intermediate 1 for NH₃-assisted Si-N hydrolysis of SiF₃-NHSiH₃ (Si3N4 cluster model) in water, 3 further explicit waters, etchant at 1 mol/L, associative path; at this point: adduct; ωB97M-V/SMD//B3LYP-D4; Wiberg bond order between the central Si and the leaving N 0.79; charge of the central Si in Knizia's intrinsic atomic orbital scheme 1.98 e; leaving N atom charge (IAO) -1.20 e; Wiberg bond order (WBO) of the new silicon–oxygen bond 0.42
amorphous InGaZnO4, In atom (with a share of the trapped electrons; neighbours O at 2.10, 2.23, 2.25, 2.36 and 2.44 Å; nearest metal In at 2.79 Å; 5.1 Å from the defect) at interstitial H (charge -1; as a hydroxyl; nearest metals Zn at 2.4 Å, Ga at 2.5 Å, Ga at 2.5 Å, In at 2.7 Å and Zn at 3.2 Å); LAK ΔSCF on r²SCAN geometries (remark: not checked against measurements; a learned potential made the glass; metals trap two of the electrons, and in HSE06 such forms are almost never as stable as charge +1; includes a lasting rearrangement of the glass; without the cell's charged background, about 0.2 eV higher per unit of positive charge); In 3d core-level shift (CLS) from the mean In binding energy in the pristine film -0.36 eV
an adlayer of atomic N on Si-terminated MnP-type RhSi(011) (axes b < a < c), 1.58 nm² cell; r²SCAN+rVV10//rev-vdW-DF2 (remark: not checked against measurements; may be too high, as it was run without spin); ΔE_f per adsorbate at 0.6 nm^-2 vs. N₂(g), mean 0.73 eV
a-Al₂O₃ slab with 7.2 surface OH per nm², reaction OH* + APTES → C9H22NO3Si* + H2O (APTES = (3-aminopropyl)triethoxysilane), 1.11 nm² of surface per supercell; r²SCAN+rVV10 (remark: not checked against measurements; one patch of a glass that a learned potential made; the slab has a lower form); E(adsorbed products) − E(separated reactants) -1.51 eV; reaction energy to the fully separated products, referenced to the separated reactants -0.50 eV; ΔE_des (gaseous product) 1.01 eV
Si(001)-2×1 with H background coverage around the reaction site and one As surface atom at the nearest like site not bonded to that site, reaction Cl* + H* → HCl(g) (recombinative desorption) at neighbouring atoms of two dimers in one row (Si-Cl and Si-H), As without H, 2.36 nm² supercell; r²SCAN+rVV10 (remark: not checked against measurements); ΔE_rxn (separated products) 3.15 eV; reaction energy to the adsorbed products, before desorption 2.93 eV; desorption energy of the volatile product 0.21 eV
the gas-phase ligand exchange Rh(acac)(cod) + Si2H6 → RhH(cod) + CH3C(O)CHC(CH3)OSiH2SiH3, acac: acetylacetonate, cod: 1,5-cyclooctadiene; PBE0-D3(BJ)//ωB97X-D3(BJ) (remark: not checked against measurements; the saddle lies below the separated products); ΔH‡(298 K) relative to separated reactants on the singlet surface 72.4 kJ mol⁻¹
P2O5-SiO2 glass with an atomic ratio Si:P of 8:1 (model composition Si₃₂P₄O₇₄), reaction P-O + HCl → P-Cl + H-O of one molecule with one P-O bond, one scissile bond of 1.6 Å selected for a low-lying transition state, with 4 O around the target P and 2 P around the leaving O, whose other bond is at 133° to it; r²SCAN+rVV10 (remark: this method missed its lab check on reaction energies; the glass is a bond-switching model); net reaction energy E_rxn (reference: molecule in vacuum and empty glass matrix, negative values favorable) 0.75 eV
gas-phase proton-transfer reaction MoOCl₃ + HI → MoOCl₂I + HCl; transition-state theory with Eckart tunneling on ωB97M-V//ωB97X-D3(BJ) (remark: this method missed its lab check on rates); log₁₀ of the rate coefficient in cm³ molecule⁻¹ s⁻¹ at 100 °C in the high-pressure limit -14.2; log₁₀ of the rate coefficient in cm³ molecule⁻¹ s⁻¹ at 200 °C in the high-pressure limit -14.1; log₁₀ of the rate coefficient in cm³ molecule⁻¹ s⁻¹ at 300 °C in the high-pressure limit -14.0; log₁₀ of the rate coefficient in cm³ molecule⁻¹ s⁻¹ at 400 °C in the high-pressure limit -13.8
gas-phase reaction AlH(N(CH3)2)2 → AlH2(N(CH3)2) + CH3NCH2; r²SCAN+rVV10//PBE0-D3(BJ) (remark: the same calculation in ωB97M-V missed its lab check on main-group barriers; the saddle lies below the separated products); ΔH‡(298 K), single step 161.4 kJ mol⁻¹
alpha-quartz silica, B-Mg pair (B_Si–Mg_Si), charge 0, spin 1/2, about C1 symmetry, nucleus: Si with 4 O at 1.60 to 1.61 Å, 3.59 Å from the atom with the most spin; PBEsol on HSE06 geometries; spin density integrated over the atom's Voronoi cell 0.000 electrons
the reaction Ti(N(CH3)2)2(NH3)(Cp)* → Ti(N(CH3)2)2(Cp)* + NH3* on N/Ti-terminated TiN(100); r²SCAN+rVV10//rev-vdW-DF2 (remark: the same calculation in rev-vdW-DF2 missed its lab check); activation energy (E_a) relative to the adsorbed reactant state 0.05 eV
rupture of the silicon–carbon bond of the low-k organosilicate model compound SiF₃-CH₃ by the HF₂⁻ anion in an aqueous medium, no further explicit waters, etchant at 1 mol/L, associative path; DLPNO-CCSD(T)/CBS//B3LYP-D4 plus ωB97M-V/SMD solvation (remark: this method missed its lab check; with so few waters the separated reactants lie too high, so the etchant seems too reactive); Gibbs free energy of association of the separated reactants into the reactant complex at 25 °C 27.9 kJ mol⁻¹; relative Gibbs energy of the intermediate adduct (25 °C, separated reactants taken as zero) -12.0 kJ mol⁻¹; Gibbs energy of the second transition state relative to the separated reactants (Si-F forms, Si-C breaks and H transfer, 25 °C) 112.1 kJ/mol; free energy of the product complex with respect to the isolated reactants at 25 °C -140.4 kJ mol⁻¹